DFT results

formula	case	theory	remark	result
NMe3 adsorbed on W(110), with half a layer of O in threefold hollows (2×1)	coverage 0.88 per nm², intact	r2SCAN+rVV10	-	distortion energy of the surface on adsorption 0.31 eV; ΔE_def of the adsorbate 0.08 eV; interaction energy of the deformed adsorbate and surface -1.40 eV; nonlocal dispersion contribution to the adsorption energy -0.48 eV
the gas-phase reaction Ni(tmeda)Cl2 → Ni(CH3N(CH2)CH2CH2N(CH3)CH3)Cl + HCl	tmeda: tetramethylethylenediamine	ωB97M(2)//PBE0-D3(BJ)	not checked against measurements; a ground state's spin is unsure	ΔH_r(T = 298 K) 224.1 kJ/mol